Simulation summary

When Y2Fe2Ga [Immm] is calculated with SevenNet-0 (machine-learned potential) (remark: doubtful: it relaxed to a cell whose proportions differ from the given one's by over 8%; without LO-TO splitting), the maximum zone-center phonon frequency (no LO-TO splitting) is 211 cm^-1.